Within GGA-PBE, CdHfAs2 (space group R3m) (at 1 GPa) is found to have a volume of 28.0 Å³ per atom.

fcc nickel was studied in RPBE, where its bulk modulus equals 180 GPa. In the lab, it shows a bulk modulus of 180 GPa (fcc).

Within GGA-PBEsol, GeSiO4 (space group Cmmm) (ε_[001] = -1.2%, uniaxial) (remark: without LO-TO splitting) is found to have a highest zone-center phonon of 875 cm⁻¹.

Within GGA-PBEsol, WMoO6 (space group P21) is found to have a volume of 13.8 Å³ per atom.